amorphous SiCN:H with a hydrogen content of 39 at.% (simulation cell Si$_{36}$N$_{22}$C$_{28}$H$_{54}$), reaction Si-CH3 + HF → Si-F + CH4 of one molecule with one Si-CH3 bond, at one 1.86 Å bond picked as typical, with the attacked Si bonded to 3 N and 1 C, and the leaving C to 3 H and 1 Si at angles of 109°, 112° and 113° to the bond; r2SCAN+rVV10 (remark: the glass is a bond-switching model); zero-point energy correction to the pre-reaction complex energy (relative to the free gas and the empty glass) 0.07 eV; zero-point correction to E$_{TS}$, with the free gas and the empty glass as reference -0.03 eV; ΔE$_{ZPE}$ for the reaction of the free gas with the empty glass, with the by-product removed to the gas phase 0.04 eV
a-SiO$_{2}$, reaction Si-O + HBr → Si-Br + H-O of one molecule with one Si-O bond, at one 1.62 Å bond picked as typical, with the attacked Si bonded to 4 O, and the leaving O to 2 Si at an angle of 128° to the bond; r2SCAN+rVV10 (remark: a learned potential made the glass); zero-point energy correction to the pre-reaction complex energy (relative to the free gas and the empty glass) 0.06 eV; zero-point energy correction to the reaction energy (relative to the free gas and the empty glass) 0.14 eV